OH-terminated amorphous SiO2 (4.1 OH nm⁻²), reaction C3H9OSi* + H* → C3H10OSi at a full inhibitor layer of (diethylamino)trimethylsilane (bound by SiMe3(NEt2) + H* → SiC3H9* + C4H11N; 2.8 per nm²), supercell area of 1.45 nm² by optB88-vdW//r2SCAN+rVV10 (remark: r2SCAN+rVV10 missed its lab check on layers' densities and losses; a lower path may exist; an unconfirmed saddle; one patch of a glass that a learned potential made; the slab has a lower form) -> ΔE‡ 1.47 eV
Cl/Si(100)-(2×1) at one Cl per dimer atom, reaction GeH4 → GeH3* + H* (opening one of the surface's Si-Si bonds), supercell area of 1.18 nm² by rev-vdW-DF2//r2SCAN+rVV10 (remark: r2SCAN+rVV10 missed its lab check on barriers; an approximate top, which may be no true saddle) -> transition-state energy relative to the adsorbed state 1.99 eV, ΔETS (vs. separated reactants) 1.86 eV